Computed values

RPBE//r2SCAN+rVV10 gives the etch step (*O)2SiF2 + H2O(g) + H2O(g) → (*O)SiF2(OH) + *OH + H2O(g) (H2O breaking the Si-O back bond, with a second H2O as the proton's relay) on α-quartz SiO₂(0001) surface with 9.7 geminal OH groups per nm² (computational cell spanning 1.44 nm² in the surface plane) (remark: r2SCAN+rVV10 missed its lab check on barriers) an Ea (from the adsorbed state) of 1.99 eV, an ETS (relative to separated reactants) of 1.44 eV and an Ea,rev (from adsorbed products) of 0.97 eV.

HSE06-D3(BJ)//r2SCAN+rVV10 predicts that the etch step (*Si)3Si(CH3) + H2O(g) + H2O(g) → (*Si)2Si(CH3)(OH) + *SiH + H2O(g) (H2O breaking the Si-Si back bond, with a second H2O as the proton's relay) on CH₃-terminated Si(111) (one CH₃ per top-layer Si) (computational cell spanning 1.15 nm² in the surface plane) (remark: r2SCAN+rVV10 missed its lab check on barriers; a higher saddle may lie on the way; the saddle covers only a later part of the step) has an Ea (from the adsorbed state) of 3.78 eV and an ETS (relative to separated reactants) of 3.33 eV.

rev-vdW-DF2//r2SCAN+rVV10 predicts that the reaction MoOF3* + H2 → MoHF3(OH)* on amorphous Si3N4 with 4.3 NH2 and 4.3 NH per nm², carrying the product of N-H* + MoOF4 → N-MoOF3* + HF (1.16 nm² cell) (remark: not checked against measurements; its edge-sharing tetrahedra may be unusually reactive; one patch of a glass that a learned potential made; the slab has a lower form) has an activation barrier relative to the adsorbed state of 2.27 eV, an apparent activation energy relative to the separated reactants of 2.19 eV and a reaction energy to the adsorbed products, relative to the separated reactants of 1.32 eV.